Tl3WO3F3 (space group P21); r2SCAN+rVV10; elastic shear modulus 8 GPa; E 22 GPa